Computed values

Q: What does scalar-relativistic LDA give for an isolated neutral V–Ga atom pair (lowest electronic state found, head-on collision, vs. center-of-mass energy) (remark: not checked against measurements)?
A: The turning-point distance for a collision energy of 1000 eV is 0.527 Å and the turning-point distance for a collision energy of 3000 eV is 0.369 Å.

Task: estimate the r²SCAN result for an O atom (bonded to 1 In, 2 Ga and 1 Zn at 1.91 to 2.21 Å) in non-crystalline In–Ga–Zn oxide with [In]:[Ga]:[Zn] = 1:2:1 (undefected host, quenched structure no. 1) (remark: such values missed their lab check; a learned potential made the glass).
Answer: ¹⁷O quadrupole coupling constant (C_Q) 2.98 MHz and EFG tensor asymmetry 0.26

Task: estimate the r²SCAN result for an O atom (bonded to 3 In and 1 Zn; 3.86 Å from the defect) at interstitial H (charge -1; as H on metal; nearest metals In at 1.7 Å, In at 2.1 Å, In at 3.1 Å, Ga at 3.2 Å and Ga at 3.4 Å) in amorphous In-Ga-Zn oxide (In:Ga:Zn = 4:1:1) (remark: not checked against measurements; a learned potential made the glass; usually not the lowest form at this charge; without the cell's charged background, about 0.2 eV higher per unit of positive charge; with the core hole its sign may differ).
Answer: initial-state contribution to the O 1s binding energy shift from the average over O atoms in the defect-free film -0.11 eV and ΔEB(O 1s, initial state) with respect to the same site in the defect-free cell -0.15 eV

Task: estimate the RPBE//r2SCAN+rVV10 result for the reaction Ga(N2H4)* + N2H4(g) → Ga(N2H4)2* at a top Ga atom (originally bonded to 3 F and 2 O) on fluorinated β-Ga₂O₃ (010) surface with an F coverage of 11.6 nm⁻² (surface unit cell of 1.37 nm²) (remark: not checked against measurements; a state may be metastable; the surface is metastable, as it has a lower form).
Answer: ΔE_uptake of the ligand -0.06 eV